Zr(NMe2)4 adsorbed on amorphous Al2O3 with 7.2 OH per nm², coverage 0.45 per nm², reacted: ZrC8H25N4 (with H from the surface, on O) by rev-vdW-DF2//r2SCAN+rVV10 (remark: not checked against measurements; one small patch, and a learned potential made the glass; the surface is metastable, as it has a lower form; other products may be lower) → E$_{ads}$ for reactive adsorption from the gas phase (negative if exothermic) -2.46 eV
gaseous WClBr2, name: dibromochlorotungsten by binary-encounter-Bethe (BEB) theory on Hartree-Fock orbitals with an ωB97M-V threshold (remark: not checked against measurements; Hartree-Fock's electronic state may differ from DFT's) → σ$_{ion}$ (total, electron impact, 70 eV) 15.0 Å², σ$_{ion}$ (total, electron impact, 100 eV) 14.3 Å², σ$_{ion}$ (total, electron impact, 200 eV) 11.0 Å², σ$_{ion}$ (total, electron impact, 500 eV) 6.29 Å², σ$_{ion}$ (total, electron impact, 1000 eV) 3.77 Å²
thermal ALD of Mo on Mo(110) using MoF$_6$ and (CH$_3$)$_3$CNH$_2$, doses: 10 Pa for 2 s then 100 Pa for 10 s, with 5 s purges by a mean-field microkinetic model on r2SCAN+rVV10//rev-vdW-DF2 (worse than guessing on published processes) (remark: this model missed its lab check; no growth of Mo, with solid MoF3 favoured; that may be false, as this functional puts deposition too far uphill) → net GPC (Mo, 100 °C) 0.00 atoms/nm², net GPC (Mo, 200 °C) 0.00 atoms/nm², net GPC (Mo, 300 °C) 0.00 atoms/nm², net GPC (Mo, 400 °C) 0.00 atoms/nm²
amorphous InGaZnO_x (In/Ga/Zn molar ratio 3/1/2), O atom (neighbours Ga at 1.95 Å (which has 5 O), In at 2.05 Å (5 O), In at 2.15 Å (6 O), In at 2.35 Å (4 O); 2.9 Å from the defect) at an O vacancy (charge 0; the missing O was bonded to 3 In and 1 Zn; nearest metals Zn at 1.6 Å, In at 1.9 Å, In at 2.5 Å, In at 2.9 Å and In at 3.1 Å), 1 eV broadening, energy scale calibrated to ZnO's measured peak by r2SCAN with a full core hole (remark: not checked against measurements; a learned potential made the glass; it may ionize in a larger cell) → O K-edge XANES peak height (absolute cross section, peak 1 of 4) 0.85 Mb, X-ray absorption cross-section σ at the 2nd of 4 O K-edge peaks 0.84 Mb, σ$_{abs}$ at the 3rd of 4 O K-edge peaks 0.72 Mb, cross section at the 4th of 4 maxima in the O K-edge XANES 0.41 Mb
first transition state in the aqueous cleavage of the Si-O bond of Si(CH3)(OCH3)(CH2OC(O)(C(CH3)(=CH2)))-OCH3 by OH⁻, 3 further explicit waters, etchant at 1 mol/L, associative path; at this point: Si-O forms by ωB97M-V/SMD//B3LYP-D4 → Si–O(leaving group) Wiberg bond index 0.67, IAO net charge q(Si) of the central atom 1.63 e, partial charge on the leaving oxygen from intrinsic atomic orbital analysis -0.77 e, WBI of the forming Si–O bond 0.15
interstitial H in amorphous In-Ga-Zn oxide (In:Ga:Zn = 1:1:2), charge +1, as a hydroxyl whose O is bonded to Zn at 2.14 Å, In at 2.18 Å, In at 2.37 Å, with the next O 2.61 Å from H by DFT (r2SCAN) (remark: a learned potential made the glass; this method's wavenumbers just missed their lab check) → harmonic vibrational frequency of the O-H stretch 3726 cm^-1, bond length d(O-H) 0.967 Å, net atomic charge of H from Bader analysis 0.57 e
isolated slab with 8 metal-atom layers built from bulk ferroelectric Pca21 HfO$_2$ in the (101) orientation, polar axis c, with 2 × (F⁻ added on the positive face and O replaced by F on the negative face) per 36 Å² cell by HSE06 on r2SCAN+rVV10 geometries (remark: not checked against measurements; it may have no barrier to the lower form; only metastable; the k-mesh can miss a band edge) → IP of the P+ surface 7.78 eV, IP (P⁻ surface) 7.21 eV, electron affinity χ of the positively poled surface 3.26 eV, electron affinity (EA) on the face with negative polarisation charge 2.70 eV, calculated band gap (counting any surface states) 4.52 eV
GaN, germanium–vacancy defect pair (Ge$_{\mathrm{Ga}}$–V$_{\mathrm{Ga}}$), charge -2, atom: Ge with 4 N at 1.79 to 1.91 Å, part of the defect by HSE06 ΔSCF on r2SCAN geometries (remark: such values missed their lab check) → Ge 2p core-level shift with respect to Ge_Ga in the +1 charge state -1.47 eV
CCHCH$_2$CCCHCHC* dissociation into CHCCCH$_2$CHC* and CHC* on Rh(211) by r2SCAN+rVV10//rev-vdW-DF2 (remark: not checked against measurements; the slab's lower magnetic state isn't used) → ΔE of reaction with adsorbates at infinite separation -0.43 eV
a-InGaZnO$_4$ (low density, 4.75 g/cc), In atom (bonded to 5 O; 3.62 Å from the defect) at interstitial H (charge -1; as a hydroxyl; nearest metals Zn at 2.4 Å, In at 2.7 Å, In at 2.8 Å, Zn at 2.9 Å and In at 2.9 Å) by DFT (r2SCAN) (remark: not checked against measurements; a learned potential made the glass; metals trap two of the electrons, and in HSE06 such forms are almost never as stable as charge +1; includes a lasting rearrangement of the glass; without the cell's charged background, about 0.2 eV higher per unit of positive charge; with the core hole its sign may differ) → initial-state In 1s core-level shift (CLS) from the mean In binding energy in the defect-free film 0.02 eV, ΔE$_B$(In 1s, initial state) with respect to the same site in the defect-free cell 0.03 eV
gaseous Si(nPr)⁺, singlet, cation of: propylsilicon by ωB97X-D3(BJ) → zero-point energy 2.508 eV
Zr-doped SrTiO$_3$ perovskite (1 Zr replacing Ti per 4 f.u.), (001) film at +1% biaxial strain, space group P1, pseudocubic axes a ≤ b by DFT-LDA (remark: not checked against measurements; for one orientation of the dopants) → unit-cell edge length a 3.947 Å, lattice constant b 3.947 Å, lattice constant c 3.894 Å, V$_{cell}$/Z 60.67 Å³, ⟨B–X–B⟩ angle (B = octahedral cation, X = bridging anion) 164.3 °, greatest deviation of any interaxial angle from 90° 0.2 °
gas-phase dissociation SnCl(NMe2)2⁺ → Sn(NMe2)2⁺ + Cl by ωB97M-V//ωB97X-D3(BJ) (remark: not checked against measurements; a ground state's spin is unsure) → ΔE$_{diss}$(0 K) 2.42 eV
beta-Ga2O3 (C2/m), N on O's site, on the O site with 3 Ga neighbours at a mean 1.91 Å, net spin 1 μB at charge +2 and 0 μB at charge +1, in a metastable form at charge +1 by HISS (remark: such values missed their lab check) → lattice relaxation energy in charge state +2, starting from the relaxed structure of charge state +1 2.11 eV, Huang–Rhys factor S for relaxation in charge state +2 from the geometry of charge state +1 68, effective harmonic phonon energy of the q = +2 potential energy curve in the +2/+1 configuration coordinate diagram 28 meV, lattice relaxation energy in charge state +1, starting from the relaxed structure of charge state +2 1.69 eV, Huang–Rhys factor S for relaxation in charge state +1 from the geometry of charge state +2 53, effective harmonic phonon energy of the q = +1 potential energy curve in the +2/+1 configuration coordinate diagram 28 meV
stepped Ru(10-15) with one Ru atom at a depth of 2.3 Å replaced by F by r2SCAN+rVV10 on rescaled rev-vdW-DF2 geometries (remark: the same calculation in rev-vdW-DF2 missed its lab check on pure metals; metastable, as the impurity lies over 1 eV lower away from the site) → substitution energy of F for Ru (F referenced to gas-phase HF minus ½ H$_2$, Ru to solid Ru) 3.82 eV, impurity segregation energy, E(this site) − E(same site type 3.9 Å deep) -0.58 eV
F-terminated Si(100)-(2×1) (one F per dimer atom), etch step (*Si)2(*SiF)SnF + HF(g) → (*Si)(*SiF)SnF2 + *SiH (HF breaking the Sn-Si back bond; Sn in place of the reacting Si atom), 1.18 nm² cell by RPBE//r2SCAN+rVV10 (remark: r2SCAN+rVV10 missed its lab check on barriers) → activation barrier relative to the adsorbed reactants 1.54 eV, E$_{TS}$ (relative to separated reactants) 1.35 eV, backward barrier 0.87 eV